Calculated properties

amorphous SiO2 with 1.4 free OH per nm², etch step (*O)3Si(OH) + HF(g) → (*O)3SiF + H2O(g) (HF replacing OH), at the Si that starts bonded to O at 1.62, O at 1.64, O at 1.64 and O at 1.66 Å, whose 1.62 Å bond breaks, 1.45 nm² cell | transition-state theory on rev-vdW-DF2//r2SCAN+rVV10 (remark: r2SCAN+rVV10 missed its lab check on barriers; one patch of a glass that a learned potential made; one site of one small amorphous model; other bonds change too; the surface is metastable, as it has a lower form) | log10 of the rate of crossing the barrier in s⁻¹ (from the gas at 1 Torr, per free site, 25 °C): -7.2 | log10 of the rate of crossing the barrier in s⁻¹ (from the gas at 1 Torr, per free site, 250 °C): -3.3 | log10 of the rate of crossing the barrier in s⁻¹ (from the gas at 1 Torr, per free site, 600 °C): -1.1 | log10 of the rate constant of crossing the barrier in s⁻¹ (from the adsorbed state, 25 °C): -3.0 | log10 of the rate constant of crossing the barrier in s⁻¹ (from the adsorbed state, 250 °C): 3.3 | log10 of the rate constant of crossing the barrier in s⁻¹ (from the adsorbed state, 600 °C): 6.6
Si0.5Ge0.5(100)-(2×1), with one Cl on each dimer atom, etch step (*GeCl)(*Si)2SiCl + HCl(g) → (*Si)2SiCl2 + *GeHCl (HCl breaking the Si-Ge dimer bond), at the Si that starts bonded to Cl at 2.05, Si at 2.34, Si at 2.36 and Ge at 2.47 Å, whose 2.47 Å bond breaks, 1.22 nm² cell | transition-state theory on HSE06-D3(BJ)//r2SCAN+rVV10 (remark: r2SCAN+rVV10 missed its lab check on barriers; one random arrangement of the alloy) | log10 of the rate of crossing the barrier in s⁻¹ (from the gas at 1 Torr, per free site, 25 °C): -23.2 | log10 of the rate of crossing the barrier in s⁻¹ (from the gas at 1 Torr, per free site, 250 °C): -12.0 | log10 of the rate of crossing the barrier in s⁻¹ (from the gas at 1 Torr, per free site, 600 °C): -5.8 | log10 of the rate constant of crossing the barrier in s⁻¹ (from the adsorbed state, 25 °C): -16.8 | log10 of the rate constant of crossing the barrier in s⁻¹ (from the adsorbed state, 250 °C): -4.6
(0001) surface of β-Si3N4 terminated by OH (6.0 nm⁻²) and NH (6.0 nm⁻²), etch step (*N)2(*NH)SiF + HF(g) → (*N)2SiF2···*NH2 (HF adding across the Si-N back bond (to *NH)), 1.50 nm² cell | transition-state theory on r2SCAN+rVV10 (remark: this method missed its lab check on barriers; the surface is metastable, as it has a lower form) | log10 of the rate of crossing the barrier in s⁻¹ (from the gas at 1 Torr, per free site, 25 °C): -9.8 | log10 of the rate of crossing the barrier in s⁻¹ (from the gas at 1 Torr, per free site, 250 °C): -4.6 | log10 of the rate of crossing the barrier in s⁻¹ (from the gas at 1 Torr, per free site, 600 °C): -1.8 | log10 of the rate constant of crossing the barrier in s⁻¹ (from the adsorbed state, 25 °C): -7.4 | log10 of the rate constant of crossing the barrier in s⁻¹ (from the adsorbed state, 250 °C): 1.0 | log10 of the rate constant of crossing the barrier in s⁻¹ (from the adsorbed state, 600 °C): 5.4
H-terminated Si(001)-(2×1) under +1.5% in-plane strain, reaction Ge2H6(g) + H* → GeH3* + GeH4(g) (exchange with a surface group; the molecule's Ge atom gives one of its own H atoms to the leaving group, and takes the surface's) at a surface Si atom, 2.44 nm² cell | transition-state theory on ωB97M-V//r2SCAN+rVV10 (remark: not checked against measurements) | log10 of the rate of crossing the barrier in s⁻¹ (from the gas at 1 Torr, per free site, 400 °C): -7.0 | log10 of the rate of crossing the barrier in s⁻¹ (from the gas at 1 Torr, per free site, 600 °C): -4.6 | log10 of the rate of crossing the barrier in s⁻¹ (from the gas at 1 Torr, per free site, 800 °C): -3.0 | log10 of the rate of crossing the barrier in s⁻¹ (from the gas at 1 Torr, per free site, 1000 °C): -1.9 | log10 of the rate constant of crossing the barrier in s⁻¹ (from the adsorbed state, 400 °C): 0.4 | log10 of the rate constant of crossing the barrier in s⁻¹ (from the adsorbed state, 600 °C): 3.5
H-covered Ge(111), reaction PH3(g) + H* → PH2* + H2(g) (exchange with a surface group; the two bonds swap partners) at a surface Ge atom, 1.25 nm² cell | transition-state theory on RPBE//r2SCAN+rVV10 (remark: not checked against measurements) | log10 of the rate of crossing the barrier in s⁻¹ (from the gas at 1 Torr, per free site, 300 °C): -15.5 | log10 of the rate of crossing the barrier in s⁻¹ (from the gas at 1 Torr, per free site, 400 °C): -12.7 | log10 of the rate of crossing the barrier in s⁻¹ (from the gas at 1 Torr, per free site, 500 °C): -10.6
clean InP(110), reaction H2O(g) → OH* + H* (dissociative adsorption; OH goes to the In atom and H to the P atom) at two top atoms that surface each other across a trough (bare In and bare P), 1.47 nm² cell | transition-state theory on HSE06-D3(BJ)//r2SCAN+rVV10 (remark: r2SCAN+rVV10 missed its lab check on barriers) | log10 of the rate of crossing the barrier in s⁻¹ (from the gas at 1 Torr, per free site, 400 °C): 2.6 | log10 of the rate of crossing the barrier in s⁻¹ (from the gas at 1 Torr, per free site, 550 °C): 2.7 | log10 of the rate of crossing the barrier in s⁻¹ (from the gas at 1 Torr, per free site, 700 °C): 2.7 | log10 of the rate constant of crossing the barrier in s⁻¹ (from the adsorbed state, 400 °C): 6.6 | log10 of the rate constant of crossing the barrier in s⁻¹ (from the adsorbed state, 550 °C): 7.7 | log10 of the rate constant of crossing the barrier in s⁻¹ (from the adsorbed state, 700 °C): 8.6
β-phase Ga2O3(010) surface after hydroxylation, with areal densities of 5.8 nm⁻² for terminal OH and 5.8 nm⁻² for bridging OH, reaction O-H* + SnBr4 → O-SnBr3* + HBr (first ligand exchange), 1.37 nm² cell | transition-state theory on r2SCAN+rVV10 (remark: this method missed its lab check on barriers; a higher saddle may lie on the way; a lower path may exist; the products lie above the transition state) | log10 of the rate of crossing the barrier in s⁻¹ (from the gas at 1 Torr, per free site, 400 °C): 1.3 | log10 of the rate constant of crossing the barrier in s⁻¹ (from the adsorbed state, 100 °C): -6.0 | log10 of the rate constant of crossing the barrier in s⁻¹ (from the adsorbed state, 200 °C): -2.0 | log10 of the rate constant of crossing the barrier in s⁻¹ (from the adsorbed state, 300 °C): 0.6 | log10 of the rate constant of crossing the barrier in s⁻¹ (from the adsorbed state, 400 °C): 2.5
a-AlF3, ligand transfer F* + SiHCl(CH3)2 → Cl* + SiHF(CH3)2, which hands Cl to a top Al atom (originally bonded to 5 F), 1.39 nm² cell | transition-state theory on rev-vdW-DF2//r2SCAN+rVV10 (remark: r2SCAN+rVV10 missed its lab check on barriers; a higher saddle may lie on the way; one site of one small amorphous model; the barrier may be largely the molecule's release from another site) | log10 of the rate of crossing the barrier in s⁻¹ (from the gas at 1 Torr, per free site, 150 °C): -3.9 | log10 of the rate of crossing the barrier in s⁻¹ (from the gas at 1 Torr, per free site, 250 °C): -3.1 | log10 of the rate of crossing the barrier in s⁻¹ (from the gas at 1 Torr, per free site, 350 °C): -2.5 | log10 of the rate constant of crossing the barrier in s⁻¹ (from the adsorbed state, 150 °C): -2.7 | log10 of the rate constant of crossing the barrier in s⁻¹ (from the adsorbed state, 250 °C): 0.1 | log10 of the rate constant of crossing the barrier in s⁻¹ (from the adsorbed state, 350 °C): 2.1
otherwise H-terminated 4H-SiC(0001), reaction SiH2(g) + CH3* → CH2(SiH3)* (insertion in a surface bond) at a surface Si atom, a neighbouring Si bears H, 0.98 nm² cell | transition-state theory on rev-vdW-DF2//r2SCAN+rVV10 (remark: not checked against measurements; a structure isn't fully relaxed) | log10 of the rate of crossing the barrier in s⁻¹ (from the gas at 1 Torr, per free site, 1100 °C): 0.9 | log10 of the rate of crossing the barrier in s⁻¹ (from the gas at 1 Torr, per free site, 1350 °C): 1.2 | log10 of the rate of crossing the barrier in s⁻¹ (from the gas at 1 Torr, per free site, 1600 °C): 1.5
AlN(10-10) surface without adsorbates, reaction SiH4(g) → SiH3* + H* (dissociative adsorption; SiH3 goes to the Al atom and H to the N atom) at two top atoms that surface each other across a trough (bare Al and bare N), 1.23 nm² cell | transition-state theory on rev-vdW-DF2//r2SCAN+rVV10 (remark: r2SCAN+rVV10 missed its lab check on barriers) | log10 of the rate of crossing the barrier in s⁻¹ (from the gas at 1 Torr, per free site, 1100 °C): 3.3 | log10 of the rate of crossing the barrier in s⁻¹ (from the gas at 1 Torr, per free site, 1350 °C): 3.4 | log10 of the rate of crossing the barrier in s⁻¹ (from the gas at 1 Torr, per free site, 1600 °C): 3.5 | log10 of the rate constant of crossing the barrier in s⁻¹ (from the adsorbed state, 1100 °C): 10.8 | log10 of the rate constant of crossing the barrier in s⁻¹ (from the adsorbed state, 1350 °C): 11.1
clean Si(001)-(2×1) with one subsurface P atom just below the reaction site, reaction Si2H6(g) → Si2H5* + H* (dissociative adsorption) at the two atoms of one dimer (bare Si and bare Si), 2.36 nm² cell | transition-state theory on HSE06-D3(BJ)//r2SCAN+rVV10 (remark: r2SCAN+rVV10 missed its lab check on barriers; its electronic state is in doubt) | log10 of the rate of crossing the barrier in s⁻¹ (from the gas at 1 Torr, per free site, 400 °C): 4.4 | log10 of the rate of crossing the barrier in s⁻¹ (from the gas at 1 Torr, per free site, 600 °C): 4.0 | log10 of the rate of crossing the barrier in s⁻¹ (from the gas at 1 Torr, per free site, 800 °C): 3.7 | log10 of the rate of crossing the barrier in s⁻¹ (from the gas at 1 Torr, per free site, 1000 °C): 3.6 | log10 of the rate constant of crossing the barrier in s⁻¹ (from the adsorbed state, 400 °C): 9.4 | log10 of the rate constant of crossing the barrier in s⁻¹ (from the adsorbed state, 600 °C): 10.2
clean Si(001)-(2×1) with one subsurface Sn atom just below the reaction site, reaction GeH4(g) → GeH3* + H* (dissociative adsorption) at the two atoms of one dimer (bare Si and bare Si), 2.36 nm² cell | transition-state theory on HSE06-D3(BJ)//r2SCAN+rVV10 (remark: r2SCAN+rVV10 missed its lab check on barriers) | log10 of the rate of crossing the barrier in s⁻¹ (from the gas at 1 Torr, per free site, 400 °C): 3.8 | log10 of the rate of crossing the barrier in s⁻¹ (from the gas at 1 Torr, per free site, 600 °C): 3.7 | log10 of the rate of crossing the barrier in s⁻¹ (from the gas at 1 Torr, per free site, 800 °C): 3.6 | log10 of the rate of crossing the barrier in s⁻¹ (from the gas at 1 Torr, per free site, 1000 °C): 3.6 | log10 of the rate constant of crossing the barrier in s⁻¹ (from the adsorbed state, 400 °C): 10.1 | log10 of the rate constant of crossing the barrier in s⁻¹ (from the adsorbed state, 600 °C): 10.6
H:GaP(001)-2×2, reaction AsH3(g) + H* → AsH2* + H2(g) (exchange with a surface group; the molecule's H atom bonds to the surface group's H atom, and the rest of the molecule stays on the surface) at a surface P atom, one H on each dimer, 1.18 nm² cell | transition-state theory on ωB97M-V//r2SCAN+rVV10 (remark: not checked against measurements) | log10 of the rate of crossing the barrier in s⁻¹ (from the gas at 1 Torr, per free site, 400 °C): -9.6 | log10 of the rate of crossing the barrier in s⁻¹ (from the gas at 1 Torr, per free site, 550 °C): -7.3 | log10 of the rate of crossing the barrier in s⁻¹ (from the gas at 1 Torr, per free site, 700 °C): -5.8 | log10 of the rate constant of crossing the barrier in s⁻¹ (from the adsorbed state, 400 °C): -2.2 | log10 of the rate constant of crossing the barrier in s⁻¹ (from the adsorbed state, 550 °C): 0.3 | log10 of the rate constant of crossing the barrier in s⁻¹ (from the adsorbed state, 700 °C): 2.1
CoCl2(10-14) surface, ligand transfer Cl* + HCOOH → HCOO* + HCl, which hands HCOO to a top Co atom (originally bonded to 5 Cl), 1.49 nm² cell | transition-state theory on HSE06-D3(BJ)//r2SCAN+rVV10 (remark: r2SCAN+rVV10 missed its lab check on barriers; the products lie above the transition state) | log10 of the rate of crossing the barrier in s⁻¹ (from the gas at 1 Torr, per free site, 150 °C): -1.8 | log10 of the rate of crossing the barrier in s⁻¹ (from the gas at 1 Torr, per free site, 250 °C): -1.3 | log10 of the rate of crossing the barrier in s⁻¹ (from the gas at 1 Torr, per free site, 350 °C): -0.9 | log10 of the rate constant of crossing the barrier in s⁻¹ (from the adsorbed state, 150 °C): 0.8 | log10 of the rate constant of crossing the barrier in s⁻¹ (from the adsorbed state, 250 °C): 3.0 | log10 of the rate constant of crossing the barrier in s⁻¹ (from the adsorbed state, 350 °C): 4.5